Computed values

Formula, Symmetry, Case, Method, Result
NpCl3 (0001) surface, P63/m, 8.4 Å film, DFT-PBEsol, mean distance to the nearest neighbour 2.709 Å; distance between the film's outermost nuclei 9.684 Å; shortest distance between two atoms 2.709 Å
Cu3AlTe4, P-43m, "Co_{Al} center, 1 in 4", rVV10, density of states within about 0.4 eV of the Fermi level 0.500 states/eV per atom
LaNi2In (10-10) surface, P63/mmc, 11.5 Å film, DFT-PBEsol, work function 3.37 eV
RhZnSb, F-43m, -, DFT (r2SCAN), lattice constant a 6.077 Å; density 8.586 g/cm³; mean distance to the nearest neighbour 2.631 Å; shortest distance between two atoms 2.631 Å